crystal, symmetry, case, method, result
AlLaPt2Ti, "I-4m2, no. 119", -, WC, density of states within about 0.2 eV of the Fermi level 1.066 states/eV per atom
LaNiTi2, "P4/mmm, no. 123", keeping the LaSc2Ni lattice, r2SCAN+rVV10, density of states within about 0.2 eV of the Fermi level 1.870 states/eV per atom; mean Fermi velocity 1.885 10⁵ m/s
TaRuCoZn, F-43m, -, r2SCAN+rVV10, density of states within about 0.2 eV of the Fermi level 0.127 states/eV per atom
Al4MoPt2W, "Pmmm, no. 47", -, BEEF-vdW, density of states within about 0.2 eV of the Fermi level 0.735 states/eV per atom
NbNiTi, "Fmmm, no. 69", -, AM05, density of states within about 0.2 eV of the Fermi level 1.056 states/eV per atom
AlCu2Mo, "P2/m, no. 10", keeping the TiCu2Al lattice, OFR2, density of states within about 0.2 eV of the Fermi level 0.533 states/eV per atom
BaCrF6, "R-3m, no. 166", -, DFT (PBEsol), density of states within about 0.2 eV of the Fermi level 0.911 states/eV per atom; spin polarisation near the Fermi level 100 %; largest spin moment on one atom 1.694 μB
AgMgSn, "F-43m, no. 216", -, AM05+SOC, density of states within about 0.2 eV of the Fermi level 0.353 states/eV per atom; mean Fermi velocity 9.642 10⁵ m/s